| Formula | Symmetry | System | Method | Remark | Result | experimental value |
|---|---|---|---|---|---|---|
| SnSTe | P3m1 | - | PBE+D3(BJ) | - | D(E) averaged from about 0.4 eV below to about 0.4 eV above E_F 0.404 states/eV per atom | - |
| Ag5InAsO6 | P312 | biaxial ε_∥ = +1.5%, (0001) plane | LDA | - | D(E) averaged from about 0.4 eV below to about 0.4 eV above E_F 0.133 states/eV per atom | - |
| Hf4Zr3C3N4 | I4mm | - | LDA | - | D(E) averaged from about 0.4 eV below to about 0.4 eV above E_F 0.239 states/eV per atom | - |
| VW2TaO8 | Cmm2 | - | GGA-PBEsol | - | D(E) averaged from about 0.4 eV below to about 0.4 eV above E_F 0.409 states/eV per atom | - |
| rutile-type WO2 | - | - | WC | doubtful | D(E) averaged from about 0.4 eV below to about 0.4 eV above E_F 0.261 states/eV per atom | - |
| W3Mo5N8 | Cm | - | TPSS | - | D(E) averaged from about 0.4 eV below to about 0.4 eV above E_F 0.363 states/eV per atom | - |
| PdPt2Ni3Si6 | P4mm | - | GGA-PBEsol | - | D(E) averaged from about 0.4 eV below to about 0.4 eV above E_F 0.270 states/eV per atom | - |
| MnSe2 | Fd-3m | lattice fixed to that of MnS2 | r²SCAN | - | D(E) averaged from about 0.4 eV below to about 0.4 eV above E_F 0.286 states/eV per atom; DOS spin polarization near E_F 46.62 %; highest spin moment of any atom 3.096 μB | unstrained MnSe2 (cubic, Pa-3): ordered moment = 5 μB (for Mn, 4.2 K) |
| AlB2Sb3 | Cmc21 | at 16 GPa | r²SCAN | - | D(E) averaged from about 0.4 eV below to about 0.4 eV above E_F 0.092 states/eV per atom | - |
| Pt2Re2S7Se | P3m1 | - | LDA | - | D(E) averaged from about 0.4 eV below to about 0.4 eV above E_F 0.737 states/eV per atom; highest spin moment of any atom 0.000 μB | - |
| Ir2Al9 | P21/c | - | LDA | - | D(E) averaged from about 0.4 eV below to about 0.4 eV above E_F 0.230 states/eV per atom | - |
| Hf3ZrTa2N6 | C2 | +2.4% uniaxial strain along [001], other dimensions held | GGA-PBE | - | D(E) averaged from about 0.4 eV below to about 0.4 eV above E_F 0.355 states/eV per atom; strain energy E_s 9.231 meV per atom; uniaxial stress (+ tensile, − compressive) 10.53 GPa | - |
| WMoN2 | P3m1 | -2% biaxial strain in the (0001) plane | r²SCAN | - | D(E) averaged from about 0.4 eV below to about 0.4 eV above E_F 0.392 states/eV per atom | - |
| Nb3W3Co6Pt | Cm | - | GGA-PBEsol | - | D(E) averaged from about 0.4 eV below to about 0.4 eV above E_F 1.059 states/eV per atom | - |
| Hf6CN5 | P-3m1 | +1% uniaxial strain along [1-100], other dimensions held | r2SCAN+rVV10 | - | D(E) averaged from about 0.4 eV below to about 0.4 eV above E_F 0.265 states/eV per atom | - |
| hP12-WB2 | - | - | GGA-PBE | - | D(E) averaged from about 0.4 eV below to about 0.4 eV above E_F 0.282 states/eV per atom | - |